Calculated properties

| Compound | Space group | System | Method | Result |
|---|---|---|---|---|
| monoclinic Sr₄RhPt | C2/c, monoclinic | - | PBEsol | volume 31 A^3/atom |
| tetragonal Nb₈In(110) | I4/mmm, tetragonal | t_film = 13.9 Å | rMS-RPBEl | WF 4.4 eV |
| BaCaGa2Si2 | P63/mmc | - | PBEsol | DOS near EF (about ±0.4 eV) 0.370 states/eV per atom |
| orthorhombic ordered InP₀.₂As₀.₆Sb₀.₂(010) | Imm2, orthorhombic | t_film = 8.7 Å | PET-OMat-S (machine-learned potential) | surface energy σ 0.4 J m-2 |
| triclinic Y₄Hf₂ZrO₁₂ | P1, triclinic | - | SevenNet-l3i5+D3(BJ) (machine-learned potential) | formation energy per atom -3.6 eV atom⁻¹ |
| tetragonal TaCo₃ | I4/mmm, tetragonal | - | PBEsol | formation energy per atom -0.2 eV atom⁻¹ |
| monoclinic Ba₂Pt₂Ga₂SnPbGe₂ | C2, monoclinic | - | r2SCAN | polycrystalline shear wave velocity 2.003 km/s; Debye characteristic temperature from elastic data 230.5 K |
| orthorhombic AgCu₂PS₄ | Pmn2₁, orthorhombic | antimony substitutional on phosphorus, 1 out of 4 | r2SCAN | computed largest spacing between adjacent energy levels near the Fermi level 0.862 eV; computed energy separation between the highest filled and lowest empty states 0.862 eV |
| hexagonal HoFe₃B₂ | P6/mmm, hexagonal | - | PBEsol | unit-cell parameter a 4.991 Å; cell parameter along the c axis 2.965 Å; ρ 9.191 g/cm³; average nearest-neighbor distance 2.203 Å; average nearest-neighbor distance around B (CN = 6) 2.067 Å |
| tetragonal GeSi₂ | I4₁/amd, tetragonal | neutral germanium monovacancy, simulation box of 30 atoms | r2SCAN | mean outward relaxation of the nearest neighbours around the defect -0.304 Å; largest atomic shift in the host crystal 0.383 Å |
| Ac2S2Te | P-3m1 | (11-20) surface, 9.7 Å film | PBEsol | VBM depth below vacuum 4.4 eV |
| tetragonal MgY₂Se₃(100) | I4/mmm, tetragonal | t_film = 7.9 Å | r2SCAN | DOS near EF (about ±0.2 eV) 0.453 states/eV per atom |